Q: What does ωB97M-V//ωB97X-D3(BJ) give for the fragmentation pathway [AlH2F]⁺ → AlHF + [H]⁺ (gas phase) (remark: not checked against measurements)?
A: The 0 K dissociation energy is 6.05 eV.

Q: What does ωB97M-V//ωB97X-D3(BJ) give for the gas-phase dissociation MgMeCl⁻ → MgMe⁻ + Cl (remark: not checked against measurements)?
A: The 0 K dissociation energy is 4.49 eV.

Task: estimate the ωB97M-V//ωB97X-D3(BJ) result for the gas-phase dissociation BH2(tBu)⁺ (rearranged) → BH2⁺ + tBu (remark: not checked against measurements).
Answer: 0 K dissociation energy 3.17 eV

Task: estimate the ωB97M-V//ωB97X-D3(BJ) result for the fragmentation pathway [AsHF]⁺ → AsH + [F]⁺ (gas phase) (remark: not checked against measurements).
Answer: 0 K dissociation energy 12.49 eV

Q: What does ωB97M-V//ωB97X-D3(BJ) give for the gas-phase dissociation HfCp(OH)3⁻ → Hf(OH)3 + Cp⁻ (remark: not checked against measurements; the ion is at best metastable)?
A: The 0 K dissociation energy is 1.60 eV.

Q: What does ωB97M-V//ωB97X-D3(BJ) give for the unimolecular gas-phase decomposition of the rearranged CHFI2 monocation to CHFI⁺ + I (remark: not checked against measurements)?
A: The 0 K dissociation energy is 0.80 eV.

Q: What does ωB97M-V//ωB97X-D3(BJ) give for the gas-phase dissociation GaCl2(NHtBu)⁺ → GaCl2 + NHtBu⁺ (rearranged) (remark: not checked against measurements; the ion is at best metastable)?
A: The 0 K dissociation energy is -0.29 eV.

Task: estimate the ωB97M-V//ωB97X-D3(BJ) result for removal of one neutral C2H4 fragment from the free GeCl2(C2H4)⁻ ion to leave GeCl2⁻ (remark: not checked against measurements).
Answer: 0 K dissociation energy 0.16 eV

Task: estimate the ωB97M-V//ωB97X-D3(BJ) result for the separation of the isolated, weakly bound cluster anion GaCl3(PH3)⁻ into GaCl2(PH3) and Cl⁻ (remark: not checked against measurements).
Answer: 0 K dissociation energy 2.20 eV

Task: estimate the ωB97M-V//ωB97X-D3(BJ) result for the gas-phase dissociation Si(OMe)⁻ → Si⁻ + OCH3 (remark: not checked against measurements).
Answer: 0 K dissociation energy 3.62 eV

Task: estimate the ωB97M-V//ωB97X-D3(BJ) result for the gas-phase dissociation ZrMeCl3⁻ → ZrCl3 + CH3⁻ (remark: not checked against measurements).
Answer: 0 K dissociation energy 4.22 eV

Q: What does ωB97M-V//ωB97X-D3(BJ) give for removal of one neutral chlorine atom from ScCl3⁺ in vacuum to leave ScCl2⁺ (remark: not checked against measurements)?
A: The 0 K dissociation energy is 1.34 eV.